At the PET-OMat-S (machine-learned potential) level, Fe3Ni4 (space group C2/m) (-3% biaxial strain in the (100) plane, other dimensions held) shows a strain energy Es of 17.74 meV atom⁻¹ and an average in-plane stress (tensile positive) of -2.558 GPa. According to PBE, LiZrNbAg (space group Pmm2) has a volume per atom of 18 Å³/atom. According to rev-vdW-DF2, hexagonal close-packed titanium has a K0 of 118 GPa. Experimentally, it has a bulk modulus of 105.1 GPa (α (hcp)). According to PBE, BaSrCuO3 (space group Imm2) (-1% biaxial strain in the (001) plane) has a lattice parameter a of 3.677 Å, a length of lattice vector b of 4.056 Å, a c lattice constant of 13.05 Å, a mass per unit volume of 5.742 g/cm^3, a mean distance to the closest neighbouring atom of 2.189 Å and a d_min(O–first shell) of 1.941 Å. At the PBE level, TiIr₃O₈ (space group C2/m) (+1.2% axial strain in the [010] direction) shows a volume per atom of 11 Å³/atom. According to PBE, HfTiNb₂N₄ (space group P2/m) ((001) in-plane biaxial strain of +0.75%) has a calculated E_gap of 0.0 eV. According to PBEsol, In₃AlB₂N₆ (space group Cm) (pressure: 10 GPa) has a harmonic mean of the directional hole effective masses of 0.464 m₀. According to rev-vdW-DF2, CoSBr (space group Pmmn) has an average DOS within approximately ±0.2 eV of the Fermi level of 0.276 states/eV per atom. According to r2SCAN, HfZrTaNb2N5 (space group Imm2) (+3.6% shear strain between [001] and [100]) has a mean distance to the closest neighbouring atom of 2.186 Å, a d_min(N–first shell) of 2.149 Å and a distance from nitrogen to the furthest atom in its first coordination sphere of 2.382 Å. At the HSE06 level, a two-dimensional crystal of MoSeTe shows a calculated smallest direct gap of 1.758 eV. According to MACE-MPA-0+D3(BJ) (machine-learned potential), CdZnSe2 (space group R3m) has a volume per atom of 26 Å³/atom. At the PBEsol level, YIn2N3 (space group C2/c) (-4.5% biaxial strain in the (001) plane) (remark: doubtful) shows a harmonic mean of the directional hole effective masses of 0.675 m₀.